Computed values

Crystal, Space group, Case, Functional, Remark, E_ads(H2O) − E_ads(NH3) on a metal or metalloid ion [eV]
V2Ga4O9(01-12), P-3c1, on: cation, r²SCAN+U, with the H2O split, 0.12
brownmillerite Sr2In2O5, Ima2, (010) surface, r2SCAN, with the H2O and NH3 split, -0.74
Sr2GdMoO6, P21/c, (010) surface, r²SCAN+U, with the H2O and NH3 split, -1.08